Computed values

DFT (PBEsol) predicts that Nb2GaC (R3m) has a phonon-limited resistivity at 300 K of 17.7 μΩ cm.

DFT (PBEsol) predicts that orthorhombic Fe5Ir (Cmmm) has a longitudinal speed of sound in a polycrystal of 5.486 km/s, a transverse speed of sound in a polycrystal of 2.941 km/s and an elastic Debye temperature of 430.0 K.

DFT (PBEsol) gives trigonal KMgTeI (P3m1) a lowest optical phonon at the zone centre (negative if imaginary) of 39.38 cm⁻¹, a mean electronic relative permittivity of 4.208, a mean lattice thermal conductivity at 300 K of 0.987 W/(m K), a lattice thermal conductivity across the c axis at 300 K of 1.068 W/(m K), a lattice thermal conductivity along the c axis at 300 K of 0.823 W/(m K) and a mean lattice thermal conductivity at 300 K with a single isotope of each element of 0.996 W/(m K).

hybrid DFT (HSE06) gives rhombohedral Rb3Al2GaBi3H3 (R3) a theoretical band gap of 0.88 eV.

DFT (r2SCAN) gives tetragonal Hg4SeTe3 (I-42m) (in the unit cell of Cd4SeTe3) (remark: without LO-TO splitting) a highest zone-center phonon frequency of 156 cm-1.

PET-MAD-S 1.6 (machine-learned potential) predicts that Ni2CuSn (I4/mmm) (-2% biaxial strain in the (001) plane) has an energy relative to the unstrained cell of 4.615 meV/atom and a mean in-plane stress, positive in tension of -3.274 GPa.

hybrid DFT (HSE06) gives Si3C (P3m1) (at 9 GPa) (remark: doubtful: the cell's symmetry or starting geometry may have kept it from a lower structure) a volume of 12.9 Å³/atom.

hybrid DFT (HSE06) gives tetragonal TaVIr2 (I-4m2) a formation energy of -0.60 eV/atom.

EAM (force field) predicts that tetragonal Ag5Cu3 (P4/mmm) has an elastic constant C44 of 56.31 GPa, a Poisson's ratio (Hill average) of 0.382, a longitudinal speed of sound in a polycrystal of 3.929 km/s, a transverse speed of sound in a polycrystal of 1.719 km/s and an elastic Debye temperature of 233.9 K.

mBEEF predicts that HfCo3Al2 (P4/mmm) (remark: doubtful: it includes the strain energy of another functional's geometry) has a formation energy of -0.55 eV/atom.

DFT (r2SCAN) gives TaNbInC (P-3m1) a density of states within about 0.2 eV of the Fermi level of 0.413 states/eV per atom.

hybrid DFT (HSE06) predicts that HfTiNi6 (P-6m2) has a shear modulus (Hill average) of 83.81 GPa, a Young's modulus (Hill average) of 220.9 GPa, an elastic constant C11 of 340.6 GPa, an elastic constant C12 of 139.4 GPa, an elastic constant C13 of 122.8 GPa and an elastic constant C33 of 365.9 GPa.